Computed values

| Formula | Space group | System | Method | Minimum optical phonon frequency ω<sub>min</sub> at the Γ point (imaginary modes negative) [cm-1] |
|---|---|---|---|---|
| RuTi<sub>4</sub>Al<sub>5</sub> | P4/mmm | - | PBEsol | 81.65 |
| NaAc<sub>2</sub>FeS<sub>6</sub> | Fm-3m | - | PBEsol | -110.8 |
| Ru<sub>2</sub>CoNiSi<sub>4</sub> | Cmmm | - | SevenNet-0 (machine-learned potential) | -42.66 |
| Ni<sub>5</sub>TlP | P4/mmm | - | SevenNet-l3i5 (machine-learned potential) | 88.87 |
| C<sub>12</sub>H<sub>32</sub>N<sub>2</sub>Se<sub>9</sub> | C2 | - | HSE06+D3(BJ) | 22.19 |
| Pt<sub>3</sub>CuNi<sub>4</sub> | Pmm2 | - | EAM (force field) | 39.40 |
| MgMnRhPt | F-43m | - | HSE06 | 148.3 |
| ordered Ba<sub>0.5</sub>Sr<sub>0.5</sub>Al<sub>2</sub>O<sub>4</sub> | P-31m | - | PBEsol | 80.30 |
| MnFe<sub>3</sub>PtNi<sub>3</sub> | P-4m2 | - | PET-OMat-S (machine-learned potential) | 133.8 |
| BeAg2GeS4 | I-42m | - | PBEsol | 51.92 |
| ordered HgS<sub>0.25</sub>Se<sub>0.5</sub>Te<sub>0.25</sub> | P-4m2 | - | Stillinger-Weber (force field) | 41.34 |
| ordered Zr<sub>0.8</sub>Ti<sub>0.2</sub>In | P4/mmm | - | SevenNet-0 (machine-learned potential) | 36.46 |
| Ni7Pd9 | I4/mmm | - | MACE-MPA-0 (machine-learned potential) | 67.43 |
| Nb<sub>3</sub>ZrSi<sub>2</sub>Sn<sub>2</sub> | P-6m2 | - | PBEsol | 49.26 |
| C<sub>6</sub>H<sub>2</sub>F<sub>4</sub>O<sub>2</sub> | P2<sub>1</sub>/c | - | rVV10 | 47.15 |
| C<sub>6</sub>H<sub>11</sub>F<sub>6</sub>N<sub>2</sub>P | P2<sub>1</sub>/c | under an applied pressure of 2 GPa | PET-OMat-S+D3(BJ) (machine-learned potential) | 43.94 |
| BaSnCu<sub>2</sub>P<sub>2</sub> | P-3m1 | - | SevenNet-0 (machine-learned potential) | 55.85 |
| TiCo<sub>5</sub>Ni<sub>4</sub> | P4/mmm | - | PET-OMat-S (machine-learned potential) | 84.17 |
| half-Heusler MgPtSn | - | - | MACE-MPA-0 (machine-learned potential) | 130.7 |
| Zr<sub>2</sub>TaCu<sub>3</sub> | P4/mmm | - | PET-OMat-S (machine-learned potential) | 76.04 |
| Nb8Os | I4/mmm | - | PET-OMat-S (machine-learned potential) | 102.5 |
| RbCaClBr<sub>2</sub> | Cmcm | - | PET-MAD-S 1.6 (machine-learned potential) | 44.50 |
| Pb<sub>3</sub>Sn<sub>3</sub>S<sub>2</sub>Se<sub>4</sub> | P-3m1 | - | r²SCAN | -36.20 |
| ordered Hg<sub>0.6</sub>Zn<sub>0.4</sub>Te | R3m | - | PET-MAD-S 1.6 (machine-learned potential) | 17.31 |
| TiNi<sub>3</sub> | Fm-3m | - | EAM (force field) | 197.0 |
| PtIrNi | P3m1 | - | SevenNet-0 (machine-learned potential) | 32.15 |
| BaAgPbGa<sub>2</sub> | Imm2 | - | SevenNet-l3i5 (machine-learned potential) | 40.35 |
| HfPdRuGa | F-43m | - | MACE-MPA-0 (machine-learned potential) | 140.5 |
| Cr<sub>2</sub>Zn<sub>2</sub>CoNi | Amm2 | - | PET-OMat-S (machine-learned potential) | 166.7 |
| ordered LiTaSe<sub>1.5</sub>S<sub>0.5</sub> | P3m1 | - | PET-OMAD-S (machine-learned potential) | 38.27 |
| Ga<sub>5</sub>AlAs<sub>4</sub>Sb<sub>2</sub> | P3m1 | - | PET-OMat-S (machine-learned potential) | 30.49 |
| SrLi6F8 | R-3 | - | PET-MAD-S 1.6 (machine-learned potential) | 132.9 |